Relaxed structures from a DFT study of Pt on Ir's site at the 1/2⟨110⟩ 60° dislocation in Ir (Fm-3m)

They can include metastable forms and reference structures, such as a clean host or a free molecule. Learned potentials proposed many of the starting structures, and made any amorphous part.

The defect in the dipole's cell (Ir629Pt), relaxed in PBEsol with the first 417 atoms held:
630
Lattice="41.2196 0 -0.6772 1.2199 26.5685 0.7014 0 0 8.1259" pbc="T T T"
Ir 29.19 1.041 -0.292
Ir 24.336 1.26 -0.314
Ir 30.854 3.17 -0.224
Ir 26.027 3.374 -0.24
Ir 32.51 5.323 -0.163
Ir 27.737 5.492 -0.171
Ir 22.82 5.698 -0.175
Ir 37.247 5.254 -0.142
Ir 34.148 7.5 -0.118
Ir 38.822 7.468 -0.115
Ir 29.502 7.641 -0.119
Ir 24.94 7.872 -0.109
Ir 20.484 8.04 -0.073
Ir 35.735 9.694 -0.085
Ir 40.367 9.702 -0.11
Ir 31.114 9.81 -0.072
Ir 26.536 10.019 -0.053
Ir 16.011 7.983 0.024
Ir 21.998 10.23 -0.01
Ir 32.693 11.983 -0.032
Ir 28.119 12.183 -0.007
Ir 23.564 12.403 0.025
Ir 29.71 14.351 0.036
Ir 17.475 10.246 0.074
Ir 19.005 12.484 0.07
Ir 25.146 14.57 0.064
Ir 15.953 14.682 0.139
Ir 20.551 14.695 0.09
Ir 31.289 16.51 0.081
Ir 26.728 16.74 0.107
Ir 22.118 16.889 0.12
Ir 12.946 10.178 0.213
Ir 14.444 12.432 0.158
Ir 11.351 14.57 0.23
Ir 28.342 18.902 0.157
Ir 23.715 19.074 0.159
Ir 30.177 21.048 0.21
Ir 25.382 21.24 0.206
Ir 11.497 7.925 0.259
Ir 9.859 12.287 0.304
Ir 31.897 23.159 0.285
Ir 27.056 23.379 0.269
Ir 28.732 25.497 0.338
Ir 23.893 25.694 0.313
Ir 8.376 9.992 0.387
Ir 2.274 7.549 0.544
Ir 6.922 7.704 0.468
Ir 3.773 9.811 0.503
Ir 0.762 5.301 0.563
Ir 5.506 5.436 0.586
Ir 8.803 3.365 0.669
Ir 10.305 5.602 0.677
Ir 12.145 1.304 0.775
Ir 17.028 1.386 0.948
Ir 13.699 3.519 0.879
Ir 21.9 1.357 1.022
Ir 18.641 3.585 1.041
Ir 31.609 0.943 1.074
Ir 26.766 1.15 1.052
Ir 33.252 3.097 1.143
Ir 28.447 3.265 1.122
Ir 23.597 3.489 1.104
Ir 15.245 5.711 1.092
Ir 34.88 5.274 1.2
Ir 39.614 5.263 1.228
Ir 30.131 5.398 1.186
Ir 25.317 5.599 1.183
Ir 20.22 5.746 1.175
Ir 36.484 7.469 1.239
Ir 41.159 7.496 1.235
Ir 31.819 7.558 1.235
Ir 27.206 7.746 1.238
Ir 18.258 8.008 1.315
Ir 22.705 7.995 1.259
Ir 33.421 9.737 1.276
Ir 38.051 9.682 1.26
Ir 28.818 9.905 1.289
Ir 24.265 10.141 1.319
Ir 34.992 11.925 1.309
Ir 30.401 12.073 1.334
Ir 19.733 10.259 1.379
Ir 25.842 12.299 1.363
Ir 21.284 12.469 1.398
Ir 31.987 14.239 1.375
Ir 27.432 14.466 1.405
Ir 22.851 14.649 1.43
Ir 13.752 7.978 1.495
Ir 15.216 10.219 1.49
Ir 16.726 12.467 1.462
Ir 13.652 14.636 1.533
Ir 18.251 14.704 1.465
Ir 29.015 16.632 1.451
Ir 24.428 16.827 1.468
Ir 15.171 16.891 1.512
Ir 19.802 16.921 1.481
Ir 30.62 18.785 1.506
Ir 26.037 19 1.513
Ir 16.707 19.131 1.51
Ir 21.382 19.122 1.511
Ir 13.537 21.285 1.504
Ir 18.272 21.353 1.531
Ir 15.081 23.522 1.514
Ir 11.82 25.629 1.454
Ir 12.154 12.372 1.579
Ir 27.77 21.151 1.564
Ir 23.007 21.306 1.554
Ir 29.471 23.274 1.63
Ir 24.653 23.467 1.613
Ir 19.867 23.557 1.579
Ir 16.652 25.742 1.564
Ir 21.483 25.749 1.647
Ir 9.222 7.81 1.74
Ir 10.664 10.097 1.656
Ir 31.159 25.386 1.703
Ir 26.309 25.604 1.682
Ir 6.079 9.893 1.807
Ir 3.131 5.362 1.928
Ir 4.603 7.618 1.871
Ir 1.461 9.747 1.895
Ir 7.892 5.521 1.958
Ir 9.719 1.218 2.072
Ir 11.224 3.461 2.081
Ir 14.583 1.353 2.225
Ir 19.468 1.397 2.347
Ir 16.165 3.555 2.34
Ir 12.782 5.647 2.277
Ir 29.19 1.041 2.416
Ir 24.336 1.26 2.395
Ir 21.138 3.581 2.435
Ir 30.854 3.17 2.485
Ir 26.027 3.374 2.469
Ir 32.51 5.323 2.546
Ir 27.737 5.492 2.538
Ir 17.706 5.741 2.507
Ir 22.82 5.698 2.534
Ir 37.247 5.254 2.567
Ir 34.148 7.5 2.59
Ir 38.822 7.468 2.594
Ir 29.502 7.641 2.589
Ir 24.94 7.872 2.6
Ir 20.484 8.04 2.636
Ir 35.735 9.694 2.624
Ir 40.367 9.702 2.598
Ir 31.114 9.81 2.636
Ir 16.011 7.983 2.732
Ir 26.536 10.019 2.656
Ir 21.998 10.23 2.698
Ir 32.693 11.983 2.677
Ir 28.119 12.183 2.702
Ir 23.564 12.403 2.733
Ir 29.71 14.351 2.745
Ir 17.475 10.246 2.783
Ir 19.005 12.484 2.778
Ir 25.146 14.57 2.772
Ir 15.953 14.682 2.848
Ir 20.551 14.695 2.799
Ir 31.289 16.51 2.79
Ir 26.728 16.74 2.816
Ir 17.486 16.921 2.847
Ir 22.118 16.889 2.828
Ir 12.688 23.464 2.837
Ir 12.946 10.178 2.922
Ir 14.444 12.432 2.867
Ir 11.351 14.57 2.938
Ir 12.857 16.839 2.896
Ir 28.342 18.902 2.866
Ir 14.371 19.093 2.871
Ir 19.045 19.142 2.863
Ir 23.715 19.074 2.867
Ir 30.177 21.048 2.919
Ir 25.382 21.24 2.915
Ir 15.905 21.333 2.87
Ir 20.639 21.343 2.898
Ir 17.475 23.554 2.904
Ir 14.233 25.7 2.857
Ir 11.497 7.925 2.968
Ir 9.859 12.287 3.013
Ir 31.897 23.159 2.993
Ir 27.056 23.379 2.977
Ir 22.258 23.529 2.953
Ir 28.732 25.497 3.046
Ir 23.893 25.694 3.022
Ir 19.07 25.762 2.969
Ir 8.376 9.992 3.096
Ir 6.922 7.704 3.177
Ir 3.773 9.811 3.212
Ir 0.762 5.301 3.272
Ir 5.506 5.436 3.295
Ir 2.274 7.549 3.253
Ir 8.803 3.365 3.377
Ir 10.305 5.602 3.386
Ir 12.145 1.304 3.484
Ir 13.699 3.519 3.587
Ir 17.028 1.386 3.657
Ir 21.9 1.357 3.731
Ir 18.641 3.585 3.749
Ir 31.609 0.943 3.783
Ir 26.766 1.15 3.761
Ir 28.447 3.265 3.831
Ir 23.597 3.489 3.813
Ir 15.245 5.711 3.801
Ir 33.252 3.097 3.852
Ir 34.88 5.274 3.908
Ir 39.614 5.263 3.937
Ir 30.131 5.398 3.894
Ir 25.317 5.599 3.892
Ir 20.22 5.746 3.883
Ir 36.484 7.469 3.947
Ir 41.159 7.496 3.944
Ir 31.819 7.558 3.943
Ir 27.206 7.746 3.947
Ir 18.258 8.008 4.023
Ir 22.705 7.995 3.968
Ir 33.421 9.737 3.985
Ir 38.051 9.682 3.968
Ir 28.818 9.905 3.998
Ir 24.265 10.141 4.028
Ir 34.992 11.925 4.018
Ir 30.401 12.073 4.043
Ir 19.733 10.259 4.088
Ir 25.842 12.299 4.071
Ir 21.284 12.469 4.106
Ir 31.987 14.239 4.084
Ir 27.432 14.466 4.114
Ir 22.851 14.649 4.139
Ir 13.752 7.978 4.203
Ir 15.216 10.219 4.199
Ir 16.726 12.467 4.17
Ir 13.652 14.636 4.241
Ir 18.251 14.704 4.174
Ir 29.015 16.632 4.16
Ir 24.428 16.827 4.177
Ir 15.171 16.891 4.221
Ir 19.802 16.921 4.19
Ir 30.62 18.785 4.215
Ir 26.037 19 4.222
Ir 16.707 19.132 4.218
Ir 21.382 19.122 4.219
Ir 13.537 21.285 4.213
Ir 18.272 21.353 4.239
Ir 15.081 23.522 4.222
Ir 11.82 25.629 4.163
Ir 12.154 12.372 4.288
Ir 27.77 21.151 4.273
Ir 23.007 21.306 4.263
Ir 29.471 23.274 4.339
Ir 24.653 23.467 4.322
Ir 19.867 23.557 4.287
Ir 16.652 25.742 4.273
Ir 9.222 7.81 4.449
Ir 10.664 10.097 4.365
Ir 31.159 25.386 4.411
Ir 26.309 25.604 4.39
Ir 21.483 25.749 4.355
Ir 6.079 9.893 4.516
Ir 3.131 5.362 4.637
Ir 4.603 7.618 4.579
Ir 1.461 9.747 4.604
Ir 7.892 5.521 4.667
Ir 9.719 1.218 4.78
Ir 11.224 3.461 4.79
Ir 14.583 1.353 4.933
Ir 16.165 3.555 5.048
Ir 12.782 5.647 4.985
Ir 29.19 1.041 5.125
Ir 24.336 1.26 5.103
Ir 19.468 1.397 5.056
Ir 21.138 3.581 5.144
Ir 30.854 3.17 5.194
Ir 26.027 3.374 5.178
Ir 27.737 5.492 5.246
Ir 17.706 5.741 5.216
Ir 22.82 5.698 5.243
Ir 32.51 5.323 5.254
Ir 37.247 5.254 5.275
Ir 34.148 7.5 5.299
Ir 38.822 7.468 5.302
Ir 29.502 7.641 5.298
Ir 24.94 7.872 5.308
Ir 20.484 8.04 5.344
Ir 35.735 9.694 5.333
Ir 40.367 9.702 5.307
Ir 31.114 9.81 5.345
Ir 16.011 7.983 5.441
Ir 26.536 10.019 5.365
Ir 21.998 10.23 5.407
Ir 32.693 11.983 5.385
Ir 28.119 12.183 5.411
Ir 23.564 12.403 5.442
Ir 17.475 10.246 5.492
Ir 19.005 12.484 5.487
Ir 29.71 14.351 5.454
Ir 25.146 14.57 5.481
Ir 20.551 14.695 5.508
Ir 31.289 16.51 5.499
Ir 26.728 16.74 5.525
Ir 22.118 16.889 5.537
Ir 12.688 23.464 5.546
Ir 12.946 10.178 5.63
Ir 14.444 12.432 5.576
Ir 11.351 14.57 5.647
Ir 15.953 14.682 5.556
Ir 12.857 16.839 5.605
Ir 17.486 16.921 5.556
Ir 28.342 18.902 5.574
Ir 14.371 19.093 5.58
Ir 19.045 19.142 5.572
Ir 23.715 19.074 5.576
Ir 30.177 21.048 5.628
Ir 25.382 21.24 5.623
Ir 15.905 21.333 5.579
Ir 20.639 21.343 5.607
Ir 17.475 23.554 5.613
Ir 14.233 25.7 5.565
Ir 11.497 7.925 5.676
Ir 9.859 12.287 5.722
Ir 31.897 23.159 5.702
Ir 27.056 23.379 5.686
Ir 22.258 23.529 5.662
Ir 23.893 25.694 5.73
Ir 19.07 25.762 5.678
Ir 8.376 9.992 5.804
Ir 28.732 25.497 5.755
Ir 6.922 7.704 5.885
Ir 3.773 9.811 5.921
Ir 0.762 5.301 5.981
Ir 5.506 5.436 6.003
Ir 2.274 7.549 5.961
Ir 8.803 3.365 6.086
Ir 10.305 5.602 6.094
Ir 12.145 1.304 6.192
Ir 13.699 3.519 6.296
Ir 17.028 1.386 6.366
Ir 21.9 1.357 6.439
Ir 31.609 0.943 6.492
Ir 26.766 1.15 6.47
Ir 28.447 3.265 6.539
Ir 23.597 3.489 6.521
Ir 18.641 3.585 6.458
Ir 15.245 5.711 6.509
Ir 33.252 3.097 6.561
Ir 34.88 5.274 6.617
Ir 39.614 5.263 6.645
Ir 30.131 5.398 6.603
Ir 25.317 5.599 6.6
Ir 20.22 5.746 6.592
Ir 36.484 7.469 6.656
Ir 41.159 7.496 6.652
Ir 31.819 7.558 6.652
Ir 27.206 7.746 6.655
Ir 18.258 8.008 6.732
Ir 22.705 7.995 6.677
Ir 33.421 9.737 6.694
Ir 38.051 9.682 6.677
Ir 28.818 9.905 6.707
Ir 24.265 10.141 6.737
Ir 34.992 11.925 6.726
Ir 19.733 10.259 6.796
Ir 30.401 12.073 6.752
Ir 25.842 12.299 6.78
Ir 21.284 12.469 6.815
Ir 31.987 14.239 6.792
Ir 27.432 14.466 6.823
Ir 22.851 14.649 6.848
Ir 13.752 7.978 6.912
Ir 15.216 10.219 6.908
Ir 16.726 12.467 6.879
Ir 18.251 14.704 6.882
Ir 29.015 16.632 6.869
Ir 24.428 16.827 6.886
Ir 15.171 16.891 6.929
Ir 19.802 16.921 6.899
Ir 30.62 18.785 6.923
Ir 26.037 19 6.931
Ir 16.707 19.132 6.927
Ir 21.382 19.122 6.928
Ir 13.537 21.285 6.922
Ir 18.272 21.353 6.948
Ir 15.081 23.522 6.931
Ir 11.82 25.629 6.871
Ir 12.154 12.372 6.997
Ir 13.652 14.636 6.95
Ir 27.77 21.151 6.981
Ir 23.007 21.306 6.971
Ir 29.471 23.274 7.048
Ir 24.653 23.467 7.03
Ir 19.867 23.557 6.996
Ir 16.652 25.742 6.982
Ir 10.664 10.097 7.074
Ir 31.159 25.386 7.12
Ir 26.309 25.604 7.099
Ir 21.483 25.749 7.064
Ir 9.222 7.81 7.158
Ir 6.079 9.893 7.224
Ir 3.131 5.362 7.346
Ir 4.603 7.618 7.288
Ir 1.461 9.747 7.313
Ir 7.892 5.521 7.376
Ir 9.719 1.218 7.489
Ir 11.224 3.461 7.498
Ir 14.583 1.353 7.642
Ir 12.782 5.647 7.694
Ir 19.468 1.397 7.765
Ir 16.165 3.555 7.757
Ir 21.138 3.581 7.852
Ir 17.706 5.741 7.925
Ir 12.857 16.839 8.313
Ir 17.486 16.921 8.265
Ir 14.371 19.093 8.289
Ir 19.045 19.142 8.28
Ir 15.905 21.333 8.287
Ir 20.639 21.343 8.316
Ir 12.688 23.464 8.254
Ir 17.475 23.554 8.321
Ir 14.233 25.7 8.274
Ir 22.258 23.529 8.371
Ir 19.07 25.762 8.387
Ir 34.018 0.875 -0.263
Ir 38.844 0.856 -0.198
Ir 35.642 3.058 -0.195
Ir 40.431 3.063 -0.127
Ir 37.291 11.9 -0.065
Ir 38.824 14.131 -0.057
Ir 40.339 16.375 -0.08
Ir 41.801 18.605 -0.074
Ir 34.265 14.157 0.002
Ir 35.821 16.351 0.026
Ir 37.306 18.578 0.085
Ir 32.864 18.651 0.138
Ir 35.199 20.874 0.212
Ir 40.192 20.877 0.233
Ir 36.816 23.018 0.332
Ir 5.27 12.091 0.446
Ir 6.76 14.386 0.358
Ir 3.664 16.479 0.439
Ir 41.736 23.084 0.432
Ir 38.453 25.217 0.414
Ir 33.592 25.282 0.363
Ir 2.173 14.212 0.51
Ir 2.463 0.944 0.616
Ir 3.995 3.189 0.611
Ir 0.671 11.951 0.551
Ir 7.293 1.124 0.682
Ir 36.428 0.85 1.114
Ir 38.033 3.05 1.184
Ir 41.103 14.157 1.25
Ir 39.59 11.913 1.264
Ir 36.545 14.122 1.332
Ir 38.081 16.351 1.334
Ir 2.134 25.256 1.297
Ir 33.556 16.403 1.412
Ir 39.547 18.614 1.386
Ir 5.496 23.214 1.42
Ir 6.996 25.457 1.395
Ir 35.086 18.573 1.472
Ir 12.037 19.034 1.535
Ir 4.057 20.956 1.485
Ir 8.802 21.143 1.497
Ir 10.295 23.389 1.465
Ir 9.054 14.484 1.645
Ir 10.546 16.769 1.583
Ir 7.397 18.87 1.62
Ir 32.629 20.939 1.565
Ir 37.759 20.859 1.573
Ir 7.565 12.187 1.733
Ir 5.95 16.581 1.704
Ir 39.298 23.044 1.721
Ir 34.335 23.052 1.656
Ir 36.021 25.221 1.74
Ir 4.467 14.29 1.788
Ir 2.826 18.66 1.831
Ir 40.899 25.24 1.822
Ir 0.052 0.875 1.917
Ir 1.601 3.115 1.939
Ir 2.972 12.011 1.857
Ir 1.383 16.405 1.883
Ir 4.874 1.031 2.005
Ir 6.398 3.274 1.993
Ir 34.018 0.875 2.445
Ir 1.463 20.949 2.38
Ir 38.848 0.852 2.51
Ir 35.643 3.058 2.513
Ir 40.43 3.063 2.582
Ir 37.292 11.901 2.644
Ir 40.339 16.377 2.629
Ir 41.806 18.637 2.631
Ir 38.824 14.131 2.652
Ir 34.265 14.157 2.711
Ir 35.822 16.351 2.734
Ir 3.069 23.086 2.725
Ir 4.559 25.35 2.714
Ir 37.308 18.577 2.791
Ir 32.864 18.651 2.847
Ir 7.896 23.306 2.796
Ir 9.41 25.546 2.779
Ir 9.711 18.961 2.921
Ir 35.231 20.876 2.921
Ir 40.221 20.879 2.945
Ir 6.428 21.057 2.853
Ir 11.175 21.22 2.856
Ir 8.243 16.682 2.991
Ir 36.827 23.025 3.04
Ir 6.76 14.385 3.067
Ir 3.664 16.481 3.145
Ir 5.097 18.77 3.053
Ir 41.755 23.074 3.135
Ir 38.455 25.221 3.122
Ir 33.591 25.283 3.071
Ir 5.27 12.09 3.153
Ir 2.172 14.212 3.219
Ir 2.462 0.943 3.324
Ir 3.995 3.189 3.32
Ir 0.671 11.952 3.26
Ir 7.292 1.123 3.391
Ir 36.429 0.849 3.823
Ir 38.034 3.05 3.892
Ir 39.59 11.912 3.972
Ir 36.545 14.122 4.041
Ir 41.103 14.157 3.959
Ir 38.081 16.352 4.042
Ir 2.137 25.258 4.007
Ir 33.556 16.403 4.121
Ir 39.546 18.616 4.093
Ir 5.489 23.212 4.126
Ir 6.992 25.456 4.104
Ir 35.086 18.574 4.179
Ir 12.037 19.035 4.243
Ir 4.032 20.958 4.185
Ir 8.8 21.143 4.204
Ir 10.297 23.389 4.173
Ir 10.546 16.769 4.292
Ir 7.397 18.871 4.328
Ir 32.631 20.939 4.272
Ir 37.748 20.86 4.28
Ir 7.565 12.188 4.442
Ir 9.054 14.485 4.353
Ir 5.95 16.58 4.411
Ir 39.292 23.047 4.425
Ir 34.336 23.054 4.361
Ir 36.022 25.222 4.449
Ir 4.466 14.291 4.497
Ir 2.828 18.65 4.546
Ir 40.897 25.241 4.535
Ir 0.052 0.874 4.625
Ir 1.601 3.115 4.648
Ir 2.972 12.01 4.566
Ir 1.382 16.407 4.587
Ir 4.872 1.029 4.713
Ir 6.397 3.273 4.702
Ir 1.434 20.926 5.054
Ir 34.018 0.875 5.154
Ir 38.844 0.858 5.217
Ir 35.642 3.058 5.222
Ir 40.431 3.063 5.29
Ir 40.338 16.374 5.337
Ir 41.799 18.627 5.347
Ir 37.292 11.901 5.352
Ir 38.823 14.131 5.361
Ir 34.265 14.157 5.419
Ir 35.822 16.352 5.443
Ir 3.05 23.073 5.442
Ir 4.554 25.346 5.422
Ir 37.307 18.577 5.5
Ir 7.896 23.305 5.504
Ir 9.41 25.546 5.487
Ir 32.864 18.651 5.555
Ir 9.711 18.961 5.629
Ir 35.202 20.876 5.631
Ir 40.171 20.876 5.644
Ir 6.423 21.056 5.561
Ir 11.173 21.22 5.565
Ir 8.243 16.682 5.699
Ir 36.817 23.019 5.75
Ir 6.76 14.385 5.776
Ir 5.101 18.766 5.759
Ir 41.728 23.082 5.829
Ir 38.452 25.218 5.833
Ir 33.591 25.283 5.778
Ir 5.27 12.092 5.862
Ir 2.172 14.211 5.928
Ir 3.664 16.479 5.854
Ir 2.461 0.942 6.033
Ir 3.995 3.189 6.029
Ir 0.671 11.952 5.968
Ir 7.292 1.123 6.1
Ir 36.429 0.849 6.532
Ir 38.035 3.048 6.601
Ir 39.59 11.913 6.681
Ir 36.545 14.122 6.749
Ir 41.103 14.156 6.667
Ir 2.134 25.251 6.717
Ir 33.556 16.403 6.829
Ir 38.081 16.352 6.751
Ir 39.545 18.619 6.805
Ir 5.495 23.215 6.833
Ir 6.996 25.457 6.811
Ir 35.087 18.573 6.888
Ir 4.069 20.954 6.896
Ir 8.802 21.143 6.912
Ir 10.296 23.389 6.881
Ir 10.546 16.769 7
Ir 7.397 18.871 7.037
Ir 12.037 19.035 6.952
Ir 32.638 20.941 6.982
Ir 37.755 20.859 6.992
Ir 9.054 14.485 7.062
Ir 5.95 16.581 7.121
Ir 39.308 23.044 7.137
Ir 34.338 23.056 7.071
Ir 7.565 12.188 7.151
Ir 4.467 14.29 7.205
Ir 2.837 18.637 7.24
Ir 36.021 25.222 7.158
Ir 40.9 25.242 7.241
Ir 0.05 0.874 7.333
Ir 2.972 12.012 7.274
Ir 1.382 16.409 7.297
Ir 4.872 1.029 7.422
Ir 1.601 3.115 7.356
Ir 6.399 3.275 7.41
Pt 1.482 20.938 7.792
Ir 3.098 23.102 8.149
Ir 4.56 25.35 8.131
Ir 7.897 23.306 8.213
Ir 9.411 25.547 8.196
Ir 9.711 18.96 8.339
Ir 6.433 21.057 8.272
Ir 11.172 21.22 8.274
Ir 8.243 16.681 8.408
Ir 5.097 18.773 8.47
